{"formula": "tetragonal Au5Ni", "sg": "P4/mmm", "xc": "DFT-r2SCAN", "remark": "without LO-TO splitting", "top zone-centre optical mode [cm-1]": 211}
{"formula": "B19 WIr", "case": "-2.25% (010) biaxial strain, out-of-plane dimension fixed", "xc": "vdW-DF2", "DOS near EF (about ±0.2 eV) [states/eV per atom]": 0.667, "mean Fermi velocity ⟨vF⟩ [10⁵ m/s]": 5.509, "total energy per atom referenced to zero strain [meV atom⁻¹]": 37.69, "mean biaxial stress (tension positive) [GPa]": -17.37}
{"formula": "rhombohedral ZnWF6", "sg": "R-3", "xc": "DFT-r2SCAN", "remark": "without LO-TO splitting", "top zone-centre optical mode [cm-1]": 631}
{"formula": "monoclinic NiAl2S4", "sg": "C2/m", "xc": "r2SCAN+rVV10", "hole effective mass (harmonic mean over directions) [m0]": 1.015, "GH [GPa]": 25.82, "E_VRH [GPa]": 65.03, "largest normal-mode wavenumber at the simulation cell's Brillouin-zone center [cm-1]": 585.5, "highest spin magnetic moment among all atomic sites [Bohr magnetons]": 1.435, "Poisson's ratio (Hill)": 0.259}
{"formula": "orthorhombic HfTiMo6", "sg": "Cmmm", "xc": "DFT-PBEsol", "DOS near EF (about ±0.2 eV) [states/eV per atom]": 0.775, "GH [GPa]": 79.96, "E_VRH [GPa]": 215.0, "Poisson's ratio (Hill)": 0.344, "vL (polycrystal) [km s⁻¹]": 5.644, "shear sound speed (polycrystalline) [km s⁻¹]": 2.752}
{"formula": "rhombohedral BaCuGe2", "sg": "R-3m", "xc": "PET-OMat-S (machine-learned potential)", "lowest ω_opt(Γ) (< 0 if imaginary) [cm-1]": 90.54}
{"formula": "hexagonal LaSeF (lanthanum fluoride selenide)", "sg": "P-6m2", "xc": "DFT (LDA)", "Debye temperature derived from elastic moduli [K]": 331.5}
{"formula": "ZrAgIn2", "sg": "P4/mmm", "xc": "MACE-MPA-0 (machine-learned potential)", "GH [GPa]": 46.23, "E_VRH [GPa]": 117.9, "C11 [GPa]": 125.8, "C12 [GPa]": 56.46, "C13 [GPa]": 71.67, "C33 [GPa]": 141.0}
{"formula": "tetragonal Ti3Pd2", "sg": "I4/mmm", "xc": "DFT-PBEsol", "in-plane ρ0 × λ (⊥ c) [10⁻¹⁶ Ω m²]": 8.449, "product of resistivity and electron mean free path along the c direction [10⁻¹⁶ Ω m²]": 17.41, "Poisson's ratio (Hill)": 0.342, "vL (polycrystal) [km s⁻¹]": 5.341, "shear sound speed (polycrystalline) [km s⁻¹]": 2.618, "Debye temperature derived from elastic moduli [K]": 350.2}
{"formula": "L12 Pt3Sn", "sg": "Pm-3m", "case": "-2% biaxial strain in the (001) plane", "xc": "DFT-PBEsol", "lowest ω_opt(Γ) (< 0 if imaginary) [cm-1]": 86.28}
{"formula": "orthorhombic Pb2SeTe", "sg": "Pmm2", "case": "uniaxially strained by +2.4% along [010]", "xc": "DFT-r2SCAN", "remark": "without LO-TO splitting", "top zone-centre optical mode [cm-1]": 94}
{"formula": "rhombohedral Sr3Ca3SnS8", "sg": "R-3m", "xc": "DFT-HSE06", "calculated bandgap energy [eV]": 2.11}
{"formula": "cubic Ca2AlNbO6", "sg": "Fm-3m", "xc": "DFT-r2SCAN", "remark": "doubtful", "hole effective mass (harmonic mean over directions) [m0]": 1.153}
{"formula": "LiGaSSe", "sg": "I212121", "case": "-1% biaxial strain in the (010) plane", "xc": "r2SCANh", "calculated bandgap energy [eV]": 3.83}
{"formula": "monoclinic In3GaSbPAs2", "sg": "Cm", "xc": "DFT-r2SCAN", "lattice parameter along the a axis [angstrom]": 14.20, "lattice constant b [angstrom]": 4.282, "lattice parameter c [angstrom]": 7.438, "ρ [g cm⁻³]": 5.341, "avg. NN distance rNN [angstrom]": 2.554, "conventional unit-cell parameter β [°]": 99.75}
{"formula": "tetragonal AuInTe2", "sg": "I-42m", "xc": "mBEEF", "hole effective mass (harmonic mean over directions) [m0]": 0.504}